Computed values

According to r²SCAN, the (1 1 1) facet of La₂InTe (Cmcm) has a surface energy of 0.64 J/m^2.
According to r2SCAN+rVV10, the (1 1 1) facet of ScZr₂In (P4/mmm) has a surface energy of 1.69 J/m^2.